Calculated properties

At the LDA level, InAl2NSb2 in Cm shows a volume of 22 A^3/atom.
At the r²SCAN+SOC level, SrCdIn2Ge in I4mm shows a volume of 27 A^3/atom.
According to r²SCAN+SOC, CsBiN in C2/m has a volume of 38 A^3/atom.
According to B3PW91, Ge5SSe2Te2 in R3m has a calculated lowest direct band-gap energy E_dir of 1.366 eV.